Calculated properties

orthorhombic Ni3Ru2Si5 [Cmmm, no. 65]
functional: PBEsol
formation enthalpy: -0.5 eV/atom

CaAuBiSe3 [P21/m]
functional: PET-OMAD-S (machine-learned potential)
lowest optical-branch frequency at the BZ center (negative for an imaginary mode): 15.72 1/cm

pseudo-hollandite Cr5TlS8, neutral V_Cr (site 1 of 3), 28-atom cell
functional: r2SCAN
remark: not the ground state
mean outward NN displacement Δr around the defect: 0.069 Å
max. displacement of host atoms: 0.494 Å

monoclinic Al2InP2As [Cm, no. 8]
functional: PBEsol
mh* (harmonic average over directions): 0.266 m_0
VRH shear modulus G: 38.82 GPa
E_Hill: 99.38 GPa
Voigt-Reuss-Hill Poisson ratio ν_VRH: 0.280
Vickers hardness (empirical model): 5.862 GPa